Computed values

Within rev-vdW-DF2, the reaction Rh(Cp)* + O* → Rh(cyclo[CCHCHCHCH])* + OH* on Rh(111) (remark: this method puts whole depositions too far uphill) is found to have a Δ_rE for separately adsorbed species of 0.21 eV. Within DFT (r2SCAN), an isolated 0.72 nm thick (110) slab of cubic Al3 Sc1 in Pm-3m (5 atomic layers thick, Al-terminated top and bottom, top side covered with 4.2 ordered O adatoms per nm², current in the [001] direction at 300 K, site-projected within atomic spheres) is found to have a ballistic conductance projected onto the O adsorbate, normalized to the total of 4.4 %, a relative contribution of atomic layer 1 from the top (aluminum) to the ballistic conductance of 8.1 %, a layer-resolved ballistic conductance fraction (layer 2 from the top, mixed Al–Sc plane) of 27.6 %, a relative contribution of atomic layer 3 from the top (aluminum) to the ballistic conductance of 7.7 %, a layer-resolved ballistic conductance fraction (layer 4 from the top, mixed Al–Sc plane) of 40.6 % and a relative contribution of atomic layer 5 from the top (aluminum) to the ballistic conductance of 11.5 %. An O atom (bonded to 1 In and 2 Ga at 1.79 to 2.04 Å) in amorphous In-Ga-Zn oxide (In:Ga:Zn = 1:3:2) (defect-free, quenched sample 5) was studied in HSE06 on r2SCAN geometries (remark: such values missed their lab check; a learned potential made the glass), where its ¹⁷O quadrupolar coupling constant C_Q equals 4.64 MHz. the dissociation of adsorbed CH3CH(CH2)CH2 into adsorbed CH3C(CH2)CH2 and H on the Al/Ir-terminated IrAl(110) surface was studied in rev-vdW-DF2 (remark: this method missed its lab check), where its forward activation barrier from the adsorbed reactant equals 0.74 eV. Within DFT (r2SCAN), substitutional Bi on the Ta site in amorphous TaN (unweighted average over sites) (remark: not checked against measurements; a learned potential made the glass; some hops differ from the host atom's; only 2 sites gave a value; sites were chosen for an easy hop of the host's atom) is found to have a vacancy binding energy, E_b, with a neighbouring Ta vacancy (positive if attractive) of 2.39 eV. Within r2SCAN+rVV10, polar orthorhombic (Pca21) Hf0.5Zr0.5O2 with La on 3.12% of the cation sites, Y on 3.12% of the cation sites and compensating vacancies on 1.56% of the O sites (stress-free, one quasi-random Hf15Zr15LaYO63 cell, single domain, axis 1 the long one and 3 along the polarization as counted from fluorite) (remark: not checked against measurements) is found to have an elastic constant C44 of 88 GPa, an elastic constant C55 of 86 GPa and an elastic constant C66 of 119 GPa. The reaction [S]* + Hf(NMe2)4 → NMe2* + [S]Hf(NMe2)3* (Hf(NMe2)4 = tetrakis(dimethylamido)hafnium) at a full inhibitor layer of butanethiol (bound by BuSH → C4H9* + S* + ½ H2; 2.7 per nm²) on bare W(110) (1.48 nm² cell) was studied in rev-vdW-DF2//r2SCAN+rVV10 (remark: not checked against measurements; from a constrained structure, not a true saddle), where its apparent activation energy relative to the separated reactants equals 0.42 eV and its activation barrier relative to the adsorbed state equals 1.19 eV. the dissociation step cyclo[C(CH2CH3)(SiI)CHCHCHCH]_ads → CpEt_ads + SiI_ads on the NiSi2(111) slab terminated by Si was studied in RPBE//rev-vdW-DF2, where its forward activation barrier from the adsorbed reactant equals 0.50 eV. Co(tmeda)(C2H5)Cl adsorbed on Co(0001) (tmeda: tetramethylethylenediamine) was studied in RPBE//rev-vdW-DF2 (remark: the same calculation in rev-vdW-DF2 missed its lab check; some starts fell apart, so it may be short-lived), where its E_form (ref. Co(s), CH4(g), NH3(g), HCl(g), H2(g)) equals 9.36 eV. Within r2SCAN+rVV10, polar orthorhombic (Pca21) ZrO2 ((011) film at +1% biaxial strain) is found to have a V per cation of 34.29 Å³, a mean polar displacement of the anions from their fluorite sites of 0.280 Å and an average in-plane stress (positive = tensile, negative = compressive) of 3.4 GPa. An N atom (in a molecule with no bond to the surface; bonded to 2 C and Sn; accepting an H bond from O) of intact adsorbed Sn(NMe2)4 on amorphous SiO2 with 4.1 OH per nm² (coverage 0.69 per nm²) was studied in r2SCAN ΔSCF on r2SCAN+rVV10 geometries (remark: not checked against measurements; one small patch, and a learned potential made the glass; the surface is metastable, as it has a lower form; at best metastable, as a reacted form is lower), where its N 1s core-level shift relative to N bonded to 2 C and Sn in gas-phase Sn(NMe2)4 equals 1.35 eV, its N 1s core-electron binding-energy shift excluding final-state relaxation, relative to N coordinated by 2 C and Sn in gas-phase Sn(NMe₂)₄ equals 2.01 eV and its final-state (screening) part of the N 1s shift (relative to N bonded to 2 C and Sn in gaseous Sn(NMe2)4) equals -0.66 eV. Within harmonic transition-state theory on r2SCAN+rVV10//rev-vdW-DF2, the reaction Mo(CH3NCH2)(N(CH3)2)3* → Mo(N(CH3)2)3* + CH3NCH2* on Si-terminated Mo3Si(110) (remark: the same calculation in rev-vdW-DF2 missed its lab check on barriers) is found to have a log10 k_f(200 °C) in s⁻¹ of 9.4, a log10 k_f(300 °C) in s⁻¹ of 10.1, a log10 k_f(400 °C) in s⁻¹ of 10.5 and a 300 °C reverse rate constant per site at unit coverages, log10(k/s⁻¹) of 3.2. Within HSE06 on r2SCAN geometries, an O atom (bonded to 3 In and 1 Ga at 1.91 to 2.23 Å) in amorphous InGaZnO4 with a low mass density of 5.24 g cm⁻³ (no defects, quench #8) (remark: such values missed their lab check; a learned potential made the glass) is found to have a ¹⁷O quadrupolar coupling constant C_Q of -1.95 MHz. Ir in an interstitial position (Ir_{i}) in diamond cubic Si in Fd-3m (lowest-energy configuration for each charge state) was studied in DD-r2SCAN, where its relaxation volume in charge state 0 equals 11.9 Å³, its min. slope of formation energy vs. (001) biaxial tensile strain across orientational variants of the defect, charge 0 equals -106 meV/%, its maximum dE_f/dε over defect orientations for biaxial tensile strain in the (001) plane, charge state 0 equals -65 meV/%, its strain derivative of the defect formation energy for uniaxial stress along [110] (tensile strain positive), charge state 0, minimum over defect orientations equals -66 meV/% and its rate of change of the formation energy with uniaxial-stress tensile strain along [110], q = 0, highest value over orientations equals -14 meV/%. Within RPBE//r2SCAN+rVV10, the reaction 1/2 S2(g) → S(surface) on initially bare Cu(111), after adsorbing 18.2 S per nm² (0.66 nm² cell) (remark: r2SCAN+rVV10 missed its lab check; a rebuilt layer, which a real surface needn't reach) is found to have a mean energy of reaction for building up this coverage from zero of -0.94 eV and an average reaction energy from 13.7 per nm² to this coverage of -0.71 eV. rhombohedral Ag4 Sb2 Sr1 in R-3m (after r2SCAN structural relaxation) was studied in r2SCAN+SOC + Boltzmann transport with a constant mean free path (remark: the same calculation in r2SCAN missed its lab check; the mean Hall coefficient's sign depends on the scattering that is assumed), where its apparent charge-carrier density from the modulus of the mean Hall constant at 295 K equals 0.403 ×10²² cm⁻³ and its Hall mobility per nm of mean free path at 295 K equals 2.29 cm²/Vs. A pair made of C at the Al position and N at the O position (C_{Al}–N_{O}) in α-Al2O3 in R-3c (charge 0, C1 symmetry, local vibrational mode: the highest of 3, shared by the defect's C and N) was studied in PBEsol at r2SCAN's lattice (remark: its lab check passed, but had no case like this), where its harmonic vibrational wavenumber equals 1498 cm^-1. The reaction SiHCl3(g) → SiHCl2* + Cl* (dissociative adsorption) at the two atoms of one dimer (bare Ge and bare Ge) on otherwise H-passivated Si(001)-2×1 surface (2.36 nm² simulation cell) was studied in rev-vdW-DF2//r2SCAN+rVV10 (remark: r2SCAN+rVV10 missed its lab check on barriers), where its E_a from the adsorbed state equals 0.41 eV, its TS energy vs. separated reactants equals 0.02 eV, its reverse barrier height E_b,rev equals 1.50 eV and its overall reaction barrier, maximum energy rise from any state to a subsequent state equals 0.41 eV. Within detailed balance with unit sticking on optB88-vdW//rev-vdW-DF2, Hacac adsorbed on Mo(110) (Hacac: acetylacetone (enol)) (remark: the same calculation in rev-vdW-DF2 missed its lab check on binding energies) is found to have a desorption rate constant at 200 °C, log10(k/s⁻¹) of -6.5, a desorption rate constant at 300 °C, log10(k/s⁻¹) of -1.9 and a desorption rate constant at 400 °C, log10(k/s⁻¹) of 1.3. Within HSE06-D3(BJ)//r2SCAN+rVV10, tricarbonyl(trimethylenemethane)ruthenium adsorbed on a full inhibitor layer of trichloro(propyl)silane (bound by Si(nPr)Cl3 + H* → SiC3H7Cl2* + HCl; 2.6 per nm²) on amorphous Si3N4 with surface densities of 4.3 NH2 and 4.3 NH per nm² (1.16 nm² periodic slab model) (remark: not checked against measurements; one patch of a glass that a learned potential made; the slab has a lower form) is found to have a ΔE_ads for the molecularly adsorbed state (negative = stable) of -0.64 eV. CH2C_ad → CHC_ad + H_ad on IrSi (011) (Si-terminated, axes b < a < c) was studied in harmonic transition-state theory on rev-vdW-DF2 (remark: this method missed its lab check on barriers), where its log10 k_f(200 °C) in s⁻¹ equals 2.3, its log10 k_f(300 °C) in s⁻¹ equals 4.2, its log10 k_f(400 °C) in s⁻¹ equals 5.5 and its 300 °C reverse rate constant per site at unit coverages, log10(k/s⁻¹) equals 6.3. the acid hydrolysis of the Si-N bond in the silicon oxynitride cluster model Si(NHSiH3)(OSiH3)(OH)-NHSiH3 by aqueous H3O⁺ (+3 explicit H2O, 1 M etchant, associative route, 2nd alternative to the lowest route found) was studied in r2SCAN-D4/SMD//B3LYP-D4 (remark: this method missed its lab check; ωB97M-V's Si-N barriers are far below those from measured etch rates), where its Gibbs free energy of activation ΔG‡ at 25 °C for the greatest climb from the reactants or any previously reached minimum equals 50.6 kJ mol⁻¹. The reaction RuO4 → RuO3* + O* at a full inhibitor layer of 1,3-dimethylimidazol-2-ylidene (bound by IMe → C5H7N2* + ½ H2; 3.4 per nm²) on pristine TiN(100) (cell footprint 1.78 nm², gas pressure set to 10 Pa) was studied in transition-state theory on rev-vdW-DF2//r2SCAN+rVV10 (remark: not checked against measurements; from a constrained structure, not a true saddle; its electronic state is in doubt; other bonds change too; with estimated vibrations), where its log10 of the reverse rate constant in s⁻¹ at 250 °C equals 6.6 and its log10 of the reactive uptake coefficient at 250 °C equals 0.0. C in an interstitial position (C_{i}) in cubic ordered In0.75Al0.25As in P-43m (alloy with an ordered atomic arrangement) was studied in r2SCAN+rVV10 (remark: the spin is unsure; a lower state may be missing), where its number of unpaired electrons in the +2 charge state equals 0.0, its number of unpaired electrons in the +1 charge state equals 1, its number of unpaired electrons in the 0 charge state equals 2, its C local moment for q = +1 (PAW sphere) equals 0.34 μB and its C local moment for q = 0 (PAW sphere) equals 0.51 μB. the gas-phase dissociation SnCl2(NEtMe)⁺ → SnCl(NEtMe) + Cl⁺ was studied in ωB97M-V//ωB97X-D3(BJ) (remark: not checked against measurements; the ion is at best metastable), where its fragmentation energy at 0 K equals 7.33 eV. The reaction AcOH → OAc* + H* (by O-H scission; AcOH = acetic acid) on OH-terminated amorphous TiO2 (4.1 OH nm⁻²) (1.46 nm² periodic slab model) was studied in HSE06-D3(BJ)//r2SCAN+rVV10 (remark: r2SCAN+rVV10 missed its lab check on barriers; one patch of a glass that a learned potential made), where its activation barrier relative to the adsorbed state equals 0.27 eV and its apparent activation energy relative to the separated reactants equals -1.06 eV. SiI2N(CH3)2 on the silicon-terminated (021) surface of C49-phase TiSi2 (lattice parameters a < c < b) was studied in r2SCAN+rVV10//rev-vdW-DF2 (remark: the same calculation in rev-vdW-DF2 missed its lab check; some starts fell apart, so it may be short-lived), where its E_form relative to CH4, NH3, SiH4, HI and H2 gases equals -1.34 eV. Within DFT (r2SCAN), the coincidence interface of Mo(110) with N-terminated TiN(111) (coincidence-site match of 14:13 surface cells, θ = 0.8°, TiN strain 0.2%, -2.7%) (remark: an idealized interface) is found to have a nearest-neighbor Mo-N distance across the interface of 2.07 Å and a nearest-neighbor Mo-Ti distance across the interface of 2.92 Å. Pca2₁ Hf0.5Zr0.5O2 with 3.12% Sr on cation sites, compensated by vacancies on 1.56% of O sites ((111) film, in-plane biaxial strain 0%, a single quasi-random Zr16Hf15SrO63 configuration) was studied in DFT (r2SCAN) (remark: not checked against measurements), where its direction-averaged clamped-strain static permittivity equals 23.9, its static relative permittivity ε_r along the film normal at constant strain equals 24.2, its mean high-frequency relative permittivity equals 4.82, its ε_11^S (static, a = long axis) equals 20.8, its clamped static relative permittivity along b equals 25.3 and its static relative permittivity ε_r along the polar c-axis at constant strain equals 25.5. the reaction RhCl(CO)2(g) + SiH2Cl2(g) → Rh(SiHCl2)(CO)2(g) + HCl(g) was studied in ωB97M-V//ωB97X-D3(BJ) (remark: not checked against measurements), where its 298 K reaction enthalpy equals 6.5 kJ mol⁻¹, its free enthalpy of reaction Δ_rG at 100 °C and 1 bar equals 14.8 kJ mol⁻¹, its free enthalpy of reaction Δ_rG at 200 °C and 1 bar equals 17.5 kJ mol⁻¹, its free enthalpy of reaction Δ_rG at 300 °C and 1 bar equals 20.0 kJ mol⁻¹ and its free enthalpy of reaction Δ_rG at 400 °C and 1 bar equals 22.5 kJ mol⁻¹. Within PBEsol on HSE06 geometries, a hafnium–oxygen divacancy (Va_{Hf}–Va_{O}) in monoclinic HfO2 (charge -3, spin 1/2, on the O site with 3 Hf at a mean 2.08 Å, about C1 symmetry, nucleus: O with 3 Hf at 2.05 to 2.11 Å, 2.11 Å from the atom with the most spin) is found to have an isotropic ¹⁷O hyperfine constant A_iso of -6.56 MHz, an anisotropic ¹⁷O hyperfine coupling constant b (A∥ = a + 2b) of -3.28 MHz, an electric quadrupole interaction constant eQV_zz/h of O-17 of -1.01 MHz and a local spin population from Voronoi analysis of 0.059 electrons. Within HSE06 on r2SCAN geometries, an O atom (bonded to 3 In and 1 Ga at 1.85 to 2.53 Å) in amorphous In-Ga-Zn-O (In:Ga:Zn = 1:2:1) (no defects, quench #2) (remark: such values missed their lab check; a learned potential made the glass; the sign means little, as η is near 1) is found to have a ¹⁷O quadrupolar coupling constant C_Q of 4.01 MHz.